LaY5Cl6 in Cm was studied in SevenNet-l3i5 (machine-learned potential) (remark: doubtful: it includes the strain energy of another functional's geometry), where its energy of mixing ΔE_mix (reference states: YCl and LaCl, both in space group R-3m) equals 16.81 meV per atom.